Simulation summary

compound	symmetry	case	functional	remark	isotropic ⁶⁹Ga hyperfine coupling a [MHz]	axial ⁶⁹Ga hyperfine coupling b (A∥ = a + 2b) [MHz]
3C-GaP	-	Pd on the Ga site, charge 0, spin 3/2, about Td symmetry, nucleus: Ga with 4 P at 2.36 Å, 5.45 Å from the atom with the most spin, mean of 6 alike	r2SCAN on HSE06 geometries	the ground state is unsure; the isotropic part lacks core polarization; in a test radical the isotropic part was over 25% off the all-electron value	0.30	0.09
wurtzite GaN	-	pair made of Be in an interstitial position and Fe on the Ga site, charge +2, spin 5/2, about Cs symmetry, nucleus: Ga with 4 N at 1.94 to 1.96 Å, 3.19 Å from the atom with the most spin, mean of 2 alike	HSE06	the isotropic part lacks core polarization	6.38	1.11
zinc-blende AsGa	-	pair made of a Ga vacancy and Sn on the Ga site, charge 0, spin 1, about Cs symmetry, nucleus: Ga with 4 As at 2.44 to 2.47 Å, 4.58 Å from the atom with the most spin, mean of 2 alike	DD-PBE0 on HSE06 geometries	probably depends on the cell's size; the isotropic part lacks core polarization	-14.0	1.10
beta-Ga2O3	C2/m	Fe on Ga's site next to Mg on Ga's site, charge 0, spin 2, on the Ga site with 6 O at a mean 2.00 Å and the Ga site with 6 O at a mean 2.00 Å, about C1 symmetry, nucleus: Ga with 6 O at 1.92 to 2.11 Å, 3.06 Å from the atom with the most spin	r2SCAN on HSE06 geometries	the isotropic part lacks core polarization; in a test radical the isotropic part was over 25% off the all-electron value	8.28	0.88